- LaV3O9 [P21/m, #11], W at the vanadium position (W_V): the study of a defect (r2SCAN, against HSE06's band edges) defect formation enthalpy at mid-gap E_F under the growth conditions most favourable to the defect 0.18 eV